With DFT-HSE06, we obtain for orthorhombic B2Fe (No. 62) a calculated band gap of 1.18 eV. With DFT-HSE06, we obtain for tetragonal HfO4Th (No. 88) a calculated band gap of 6.55 eV.